DFT results

Formula	Symmetry	Method	Density of states within about 0.4 eV of the Fermi level [states/eV per atom]	Energy of mixing from Sr2Cu2Zn and Sr2Ag2Zn in the Immm structure [meV/atom]
Sr4CuAg3Zn2	Cm	LDA	0.572	5.642